Simulation summary

BaNi2Si, (100) slab, roughly 10 Å in thickness, outermost Ba sites occupied by Sr
functional: HSE06 hybrid DFT
calculated band-gap energy: 0.00 eV

Mg2Ni3As (P63/mmc)
functional: PBEsol+DMFT
calculated band-gap energy: 0.00 eV